Simulation summary

| Formula | Space group | Case | Method | Electron affinity [eV] |
|---|---|---|---|---|
| Cd₃S₂Te | P6₃mc, no. 186 | (10-10) facet, 7.4 Å film | r2SCAN-L | 4.06 |